HSE gives Cs<sub>3</sub>W<sub>2</sub>Cl<sub>9</sub> (P6<sub>3</sub>/mmc, no. 194) an electronic permittivity of 3.12, a refractive index of 1.77, a birefringence of 0.135, a reflectance below the gap of 0.077 and an electronic polarisability of 40.1 Å³ per formula unit.